Simulation summary

Q: What does r²SCAN+rVV10, calibrated give for Ag1 Se8 Sn4 (space group R-3m, no. 166) (element: Sn)?
A: The tin-119 chemical isomer shift is 1.76 mm/s.